Simulation summary

amorphous Ga-Zn-O with Ga:Zn = 1:2, O atom (neighbours Ga at 1.86 Å (which has 4 O), Ga at 1.91 Å (3 O), Zn at 1.99 Å (4 O); 2.02 Å from the defect) at an O vacancy (charge 0; the missing O was bonded to 1 Ga and 3 Zn; nearest metals Ga at 1.4 Å, Zn at 2.0 Å, Zn at 2.4 Å, Zn at 2.5 Å and Ga at 3.4 Å), broadening of 1 eV, energy axis shifted so the ZnO peak matches experiment | r²SCAN with a full core hole (remark: such values missed their lab check; a learned potential made the glass; includes a lasting rearrangement of the glass) | onset energy of the oxygen K-edge NEXAFS spectrum at the 0.25 Mb level: 532.51 eV | O K-edge XAS centroid (528–548 eV): 538.41 eV | energy position of peak 1 of 3 in the O K-edge X-ray absorption near-edge structure: 534.8 eV | position of the 2nd of 3 oxygen K-edge absorption peaks: 536.7 eV | energy of the 3rd of 3 peaks in the O K-edge XAS spectrum: 545.7 eV
amorphous In-Zn-O with In:Zn = 5:1, O atom (of a hydroxyl; neighbours In at 2.26 Å (which has 5 O), In at 2.26 Å (6 O), In at 2.30 Å (5 O); H at 1.020 Å; 1.02 Å from the defect) at interstitial H (charge +1; as a hydroxyl; nearest metals In at 2.6 Å, In at 2.6 Å, In at 2.6 Å, In at 2.8 Å and Zn at 2.8 Å), broadening of 1 eV, energy axis shifted so the ZnO peak matches experiment | LAK with a full core hole on r²SCAN geometries (remark: such values missed their lab check; a learned potential made the glass; includes a lasting rearrangement of the glass) | onset energy of the oxygen K-edge NEXAFS spectrum at the 0.25 Mb level: 532.93 eV | O K-edge XAS centroid (528–548 eV): 539.27 eV | energy position of peak 1 of 3 in the O K-edge X-ray absorption near-edge structure: 534.3 eV | position of the 2nd of 3 oxygen K-edge absorption peaks: 539.1 eV | energy of the 3rd of 3 peaks in the O K-edge XAS spectrum: 545.9 eV